compound	symmetry	case	theory	remark	result
otherwise clean Si(001)-2×1, strained by −3.0% in its plane	-	reaction SiH2* → SiH* + H* (decomposition of an adsorbed fragment; the group's H moves to a surface Si atom that is two bonds from its site) bridging the two atoms of one dimer (Si and Si), 2.22 nm² cell	transition-state theory on HSE06-D3(BJ)//r²SCAN+rVV10	r2SCAN+rVV10 missed its lab check on barriers; the path was followed in a higher electronic state	decadic logarithm of the kinetic constant for passing over the barrier, k in s⁻¹, at 400 °C 4.6; decadic logarithm of the kinetic constant for passing over the barrier, k in s⁻¹, at 600 °C 6.5; decadic logarithm of the kinetic constant for passing over the barrier, k in s⁻¹, at 800 °C 7.7; decadic logarithm of the kinetic constant for passing over the barrier, k in s⁻¹, at 1000 °C 8.6
V_O in amorphous In-Zn-O (In:Zn = 1:2 at. ratio)	-	156-atom sample no. 3, Fermi level at the conduction band minimum, against ½O2	HSE06 (relaxed in HSE06)	a learned potential made the glass; not checked against measurements	lowest defect formation energy over all sites, charge state +2 1.39 eV; lowest defect formation energy over all sites, charge state 0 1.96 eV
a-SiO2 surface, OH coverage 4.1 nm⁻²	-	reaction O-H* + (O)2Hf(C5H5)(NMe2)* → (O)3Hf(C5H5)* + HNMe2 (later ligand exchange; following O-H* + HfCp(NMe2)3 → O-Hf(C5H5)(NMe2)2* + HNMe2 and then O-H* + O-Hf(C5H5)(NMe2)2* → (O)2Hf(C5H5)(NMe2)* + HNMe2; the grafted Hf is bonded to two O of the surface), 1.45 nm² cell	r²SCAN+rVV10	one patch of a glass that a learned potential made	change in activation barrier due to zero-point energy -0.07 eV
low-k organosilicate glass (SiCOH) with a 2:3 CH3:Si ratio (Si27C18O45H54 supercell)	-	reaction Si-O + H2 → Si-H + H-O of one molecule with one Si-O bond, at one 1.63 Å bond picked for a low product, with the attacked Si bonded to 3 O and 1 C, and the leaving O to 2 Si at an angle of 140° to the bond	r²SCAN on r²SCAN+rVV10 geometries	the same calculation in r2SCAN+rVV10 missed its lab check on reaction energies; the glass is a bond-switching model	net reaction energy E_rxn (reference: molecule in vacuum and empty glass matrix, negative values favorable) 0.93 eV
Al0.67Sc0.33N:Ge with compensating cation vacancies, layered hexagonal with the layers fixed flat, cation-site fractions 12.5% Ge and 4.17% vacant	-	stress-free, one quasi-random Al24Sc16Ge6N48 cell	r²SCAN+rVV10	not checked against measurements	E − E_wz 111.3 meV per formula unit
threefold-coordinated Ge with two Si and one Ge neighbours and an unpaired dangling bond, near SiO2 on relaxed Si0.25Ge0.75(001)	-	0.9 Å into the Si0.25Ge0.75 from interface 1, total charge 0, reaction: Ge• + H2 → Ge-H + H	HISS	one path at one site in one model; the released atom ends up bonded, not free; the same calculation in HSE06 missed its lab check	E_a (forward) 0.89 eV
AlN (aluminum nitride)	P6_3mc	(0001) I1 intrinsic stacking fault	LDA on r²SCAN geometries	not checked against measurements	fault energy per unit area 99.9 mJ/m²
gaseous Ru(Me-amd)	-	name: (N,N'-dimethylacetamidinato)ruthenium	ωB97X-D3(BJ)	a ground state's spin is unsure	shortest centre–ligand Ru–N bond distance 2.144 Å; longest Ru(center)–N(ligand) distance 2.153 Å; N–Ru–N valence angle 62 degrees
HfZrO4	Pc	F on O's site next to N on O's site, polar orthorhombic phase, Hf and Zr in alternate (001) planes, charge +2, at a 3-fold site of O, C1 symmetry	RPBE at r²SCAN's lattice	the structure may be metastable in r2SCAN	bond length r(N–O) in the defect centre 1.556 Å; interatomic distance d_F–Hf from the defect F, averaged over 2 adjacent Hf atoms 2.194 Å
LiZnGe	P-6m2	r2SCAN structure	r²SCAN with spin–orbit coupling + Boltzmann transport with a constant mean free path	the same calculation in r2SCAN missed its lab check; so anisotropic that a polycrystal's value can lie far from the mean	ordinary Hall coefficient R_0 at 295 K in a weak field parallel to a (negative for electron-like carriers) 10.7 ×10⁻¹⁰ m³/C; ordinary Hall coefficient R_0 in the low-field limit (T = 295 K, H ∥ c, negative for electrons) 4.98 ×10⁻¹⁰ m³/C; ordinary Hall effect (OHE) coefficient averaged over orientations at 295 K (weak field, negative for electrons) 8.79 ×10⁻¹⁰ m³/C
bare (0001) face of ruthenium	-	reaction Ru(tmm)(CO)3 → Ru(tmm)(CO)2* + CO* (Ru(tmm)(CO)3 = tricarbonyl(trimethylenemethane)ruthenium) at a full inhibitor layer of thiophene (bound by thiophene → C4H4S*; 2.5 per nm²), less one molecule per cell,, 1.57 nm² cell, gas at 10 Pa	transition-state theory on r²SCAN+rVV10	not checked against measurements; from a constrained structure, not a true saddle; the inhibitors move aside, over an unknown barrier; the top may be a constrained point on the way into the layer; with estimated vibrations	log10 of the prefactor of the reaction from the adsorbed state in s⁻¹ at 250 °C 12.8; log10 of the forward rate constant from the adsorbed state (s⁻¹) at 250 °C 9.0
rutile TiO2 codoped with 1 Al_Ti and 1 Ta_Ti per 8 f.u.	-	lowest arrangement found, (101) film clamped to the lattice of IrO2, space group P1, the ideal rutile cell's axes	PBEsol on r²SCAN+rVV10 geometries	this method missed its lab check; for one orientation of the dopants	aa component of the electronic dielectric tensor 6.69; ion-clamped dielectric constant along b 6.47; high-frequency relative permittivity parallel to the c axis 7.52
aqueous oxidation of the Si-C bond of SiF3-CH3 (a cluster model of a low-k organosilicate) by H2O2 with F⁻	-	3 further explicit waters, etchant at 1 mol/L, its parts already together, multistep oxidation	PBE0-D3(BJ)/SMD//B3LYP-D4	this method missed its lab check; the change with temperature is unreliable	lg(k/s⁻¹) per bond from Eyring theory at 80 °C and c(preassociated etchant) = 1 mol/L -6.7
layered hexagonal (held flat) GaN with compensating vacancies on 4.17% of the cation sites and compensating vacancies on 4.17% of the N sites	-	stress-free, Ga46N46 cell	r²SCAN+rVV10	-	unit-cell volume per cation site 22.24 Å³; c/a ratio 1.417
H_i in a-In-Zn-O (In:Zn = 5:1)	-	174-atom sample no. 3	HSE06	a learned potential made the glass; not checked against measurements; the RPA puts such levels lower in energy	E_CBM − ε(+1/-1) for the lowest-energy site at each q (hydride only at q = -1) -1.26 eV; E_CBM − ε(+1/-1), each charge state in its own ground-state site -0.48 eV
gaseous Ru(cyclo[C(CHCH3)CHCHCHCHCH])(CH2CHCHCH2)	-	-	ωB97X-D3(BJ)	-	electric dipole magnitude 1.99 D